{"formula": "Ga_i near the a-HfO2/a-In3GaZn2O8 interface", "case": "0.6 Å into the amorphous In3GaZn2O8 from interface 2, bonded to 6 O at charge +3", "xc": "HISS", "remark": "one site in one model; shallow levels aren't counted; includes a wider rearrangement of the stack", "charge state stable throughout the band gap of amorphous In3GaZn2O8 [e]": 3}
{"formula": "Ga_Al defect near the interface between amorphous Al2O3 and the amorphous In3GaZn2O8 beneath it", "case": "1.2 Å into the amorphous Al2O3 from interface 2, at a site bonded to 4 O", "xc": "HSE", "remark": "one site in one model; shallow levels aren't counted", "charge state stable throughout the band gap of amorphous In3GaZn2O8 [e]": 0.00}